formula & space group & system & functional & result \\
\hline
Ni-Sn-Bi compound NiSn$_{6}$Bi & No. 12 & (110) facet, t$_{film}$ = 3.4 Å & r²SCAN & ⟨d$_{NN}$⟩ 2.706 angstrom; slab thickness between the outermost nuclei 1.082 angstrom; shortest interatomic contact 2.497 angstrom \\
ZrSSe(010) & No. 62 & t$_{film}$ = 5.8 Å & HSE06 & theoretical E$_{g}$^dir 1.458 eV \\